{"compound": "InAuSb2", "space_group": "R3m", "method": "LDA", "enthalpy of formation [eV per atom]": 0.1}
{"compound": "BrClO2Sb2", "system": "two-dimensional (2D) nanosheet", "method": "HSE06@PBE", "theoretical lowest direct band-gap energy E_dir [eV]": 2.862}
{"compound": "In2O2Te", "space_group": "I4/mmm, tetragonal", "method": "rSCAN", "remark": "doubtful: it includes the strain energy of another functional's geometry", "enthalpy of formation [eV per atom]": -1.1}
{"compound": "In2O", "space_group": "Pn-3m, cubic", "method": "PBEsol", "mean nearest-neighbour distance [Å]": 2.177, "cell parameter a [Å]": 5.028, "average nearest-neighbor distance at the 2-coordinate In site [Å]": 2.177}
{"compound": "AlO3Sc", "space_group": "R3m, rhombohedral", "system": "[11-20] axis strained by +2%, remaining dimensions unchanged", "method": "PBEsol", "directional harmonic mean hole mass ⟨1/mh*⟩⁻¹ [m_0]": 0.876, "strain energy [meV/atom]": 3.771, "uniaxial stress σ (positive in tension) [GPa]": 6.080}
{"compound": "Fe2Ni3Pt3", "space_group": "Pmm2, orthorhombic", "method": "PBEsol", "spin polarisation in the vicinity of the Fermi level [%]": -54.25, "largest local magnetic moment (spin contribution) [Bohr magnetons]": 3.067}
{"compound": "BaBi2Pd2", "space_group": "P4/mmm, tetragonal", "method": "WC", "remark": "doubtful: it includes the strain energy of another functional's geometry", "enthalpy of formation [eV per atom]": -0.5}
{"compound": "CdGe2SiTe5", "space_group": "P3m1, trigonal", "system": "-0.8% biaxial strain parallel to (0001)", "method": "rev-vdW-DF2", "V/N [Å^3/atom]": 27}
{"compound": "S2Zr", "system": "two-dimensional (2D) nanosheet, uniaxial strain εyy = +4.8%, y in-plane and ⊥ shortest lattice vector", "method": "HSE06@PBE", "ionization potential (IP) [eV]": 6.9}
{"compound": "ZnSn3O4", "space_group": "Pmm2", "method": "PBE+D3", "enthalpy of formation [eV per atom]": -1.2}
{"compound": "Ag3AsO3", "space_group": "R3c, rhombohedral", "method": "PBEsol", "directional harmonic mean hole mass ⟨1/mh*⟩⁻¹ [m_0]": 1.157}
{"compound": "BaNb2O6Sn", "space_group": "P4/mmm, tetragonal", "system": "under 10 GPa pressure", "method": "r2SCAN", "cell parameter a [Å]": 4.006, "unit-cell parameter c [Å]": 8.022, "ρ [g cm⁻³]": 6.937, "mean nearest-neighbour distance [Å]": 2.165, "average nearest-neighbor distance at the 12-coordinate Sn site [Å]": 2.823}
{"compound": "Sn2CGe", "space_group": "R3m", "method": "SevenNet-0 (machine-learned potential)", "remark": "doubtful: it relaxed to a cell whose proportions differ from the given one's by over 8%", "elastic stiffness constant C44 [GPa]": 16.89}
{"compound": "O4SiZr", "space_group": "I-4m2, tetragonal", "method": "PBE", "lowest optical phonon frequency at Γ (imaginary shown as negative) [cm⁻¹]": 103.7, "mean electronic dielectric constant ε∞": 4.103, "experimental value": "O4SiZr (phase not stated): electronic permittivity 3.8 (refractive index squared)"}
{"compound": "ordered Hf0.25Ti0.75Si", "space_group": "Pmm2, orthorhombic", "method": "PBE", "enthalpy of formation [eV per atom]": -0.5}
{"compound": "AsClCuP", "space_group": "P3m1, trigonal", "method": "MACE-MPA-0+D3(BJ) (machine-learned potential)", "remark": "without LO-TO splitting", "maximum zone-center phonon frequency (no LO-TO splitting) [cm⁻¹]": 248}
{"compound": "B6Nd", "space_group": "Pm-3m, cubic", "method": "PBEsol", "bulk modulus [GPa]": 168, "experimental value": "bulk modulus 205 GPa (200 K, from elastic constants)"}
{"compound": "ordered Ge0.1Si0.9", "space_group": "Imm2, orthorhombic", "method": "PBEsol", "V/N [Å^3/atom]": 20}
{"compound": "AlN4ScY2", "space_group": "P-42m, tetragonal", "method": "SevenNet-l3i5+D3(BJ) (machine-learned potential)", "G_VRH [GPa]": 38.44, "Hill Young's modulus EH [GPa]": 105.1, "elastic stiffness constant C11 [GPa]": 173.7, "elastic stiffness constant C12 [GPa]": 110.7, "elastic stiffness constant C13 [GPa]": 118.1, "elastic stiffness constant C33 [GPa]": 147.4}
{"compound": "N2TiW", "space_group": "R-3m, rhombohedral", "method": "PBE", "electronic DOS in a window of about ±0.2 eV centered on the Fermi energy [states/eV per atom]": 0.545}
{"compound": "AlGa5N6", "space_group": "P3m1, trigonal", "system": "uniaxial strain ε = +0.5% along [11-20]", "method": "PBEsol", "V/N [Å^3/atom]": 11}
{"compound": "GeO6Si2", "space_group": "C222, orthorhombic", "system": "-1.6% biaxial strain parallel to (001)", "method": "HSE06@PBE", "theoretical E_gap [eV]": 6.6}
{"compound": "AlGa2P3", "space_group": "I-4m2, tetragonal", "method": "PBE", "ρ [g cm⁻³]": 3.442, "mean nearest-neighbour distance [Å]": 2.382, "cell parameter a [Å]": 3.896, "unit-cell parameter c [Å]": 16.49, "average nearest-neighbor distance at the 4-coordinate P site [Å]": 2.384}
{"compound": "AlCoIrTi", "space_group": "Pmmm, orthorhombic", "system": "-2% biaxial strain parallel to (010)", "method": "PBE", "cell parameter a [Å]": 3.233, "unit cell dimension b [Å]": 4.111, "unit-cell parameter c [Å]": 3.995, "ρ [g cm⁻³]": 10.19, "mean nearest-neighbour distance [Å]": 2.570, "shortest center-to-vertex distance in the Al coordination polyhedron [Å]": 2.570}
{"compound": "Sr2Mn2O5", "space_group": "Pbam", "system": "spins alternating (100) planes", "method": "r2SCAN", "net magnetic moment μ [μ_B/atom]": 0.0}
{"compound": "Li2MoO6Re", "space_group": "R-3, rhombohedral", "method": "MACE-MPA-0 (machine-learned potential)", "V/N [Å^3/atom]": 11}
{"compound": "NV", "space_group": "P6_3mc, hexagonal", "system": "constrained to the MoN lattice", "method": "r2SCAN+rVV10", "electronic DOS in a window of about ±0.4 eV centered on the Fermi energy [states/eV per atom]": 0.533}
{"compound": "Co3Fe2Ni", "space_group": "P3m1, trigonal", "system": "+1.5% biaxial strain parallel to (11-20)", "method": "PBE", "electronic DOS in a window of about ±0.2 eV centered on the Fermi energy [states/eV per atom]": 1.106, "spin polarisation in the vicinity of the Fermi level [%]": -67.15, "largest local magnetic moment (spin contribution) [Bohr magnetons]": 2.553, "strain energy [meV/atom]": 3.867, "mean in-plane stress σ∥ (positive = tensile) [GPa]": 4.440}
{"compound": "ordered Cd0.8Hg0.2Se", "space_group": "Imm2, orthorhombic", "method": "LDA", "remark": "without LO-TO splitting", "maximum zone-center phonon frequency (no LO-TO splitting) [cm⁻¹]": 211}
{"compound": "CdCu3Ge4O8", "space_group": "Pm, monoclinic", "method": "PBE", "enthalpy of formation [eV per atom]": -0.8}
{"compound": "As2Ta", "space_group": "C2/m, monoclinic", "method": "PBEsol", "lowest optical phonon frequency at Γ (imaginary shown as negative) [cm⁻¹]": 123.4}
{"compound": "Ga3Li", "space_group": "Pm-3m, cubic", "system": "-0.8% biaxial strain parallel to (111)", "method": "PET-OMAD-S (machine-learned potential)", "strain energy [meV/atom]": 0.432, "mean in-plane stress σ∥ (positive = tensile) [GPa]": -0.584}